compound  system  method  remark  total ionisation cross section σ_ion for 50 eV electrons [Å²]  total ionisation cross section σ_ion for 70 eV electrons [Å²]  total ionisation cross section σ_ion for 100 eV electrons [Å²]  total ionisation cross section σ_ion for 200 eV electrons [Å²]  total ionisation cross section σ_ion for 500 eV electrons [Å²]  total ionisation cross section σ_ion for 1000 eV electrons [Å²]
gaseous Cu(NEtMe)  name: (ethylmethylamido)copper  binary-encounter-Bethe (BEB) theory on G0W0 levels//ωB97X-D3(BJ)  not checked against measurements  15.1  16.1  16.0  13.5  8.54  5.38
gaseous ZrCl(OMe)  name: chloro(methoxo)zirconium  binary-encounter-Bethe (BEB) theory on G0W0 levels//ωB97X-D3(BJ)  not checked against measurements; a ground state's spin is unsure  13.6  14.1  13.6  10.6  6.18  3.73
gaseous VF  name: vanadium monofluoride  binary-encounter-Bethe (BEB) theory on G0W0 levels//ωB97X-D3(BJ)  not checked against measurements  5.44  5.85  5.90  5.09  3.25  2.04
gaseous IrCp(CO)  name: carbonyl(cyclopentadienyl)iridium  binary-encounter-Bethe (BEB) theory on G0W0 levels//ωB97X-D3(BJ)  not checked against measurements; a ground state's spin is unsure  21.3  22.3  21.7  17.3  10.3  6.24
gaseous ZrF(NMe2)2  name: bis(dimethylamido)fluorozirconium  binary-encounter-Bethe (BEB) theory on G0W0 levels//ωB97X-D3(BJ)  not checked against measurements  22.4  23.7  23.2  18.5  11.0  6.67
gaseous GeH2(SMe2)  name: (dimethyl sulfide)dihydridogermanium  binary-encounter-Bethe (BEB) theory on G0W0 levels//ωB97X-D3(BJ)  not checked against measurements  15.3  15.4  14.3  10.7  5.99  3.56
gaseous Ru(CO)(PH3)  name: carbonyl(phosphine)ruthenium  binary-encounter-Bethe (BEB) theory on G0W0 levels//ωB97X-D3(BJ)  not checked against measurements; a ground state's spin is unsure  16.0  16.5  15.9  12.5  7.35  4.45
gaseous InH  name: indium monohydride  binary-encounter-Bethe (BEB) theory on G0W0 levels//ωB97X-D3(BJ)  not checked against measurements  5.44  5.47  5.18  4.13  2.53  1.58
gaseous AlCl2(NH3)  name: amminedichloroaluminium  binary-encounter-Bethe (BEB) theory on G0W0 levels//ωB97X-D3(BJ)  not checked against measurements  13.4  13.6  12.8  9.72  5.50  3.28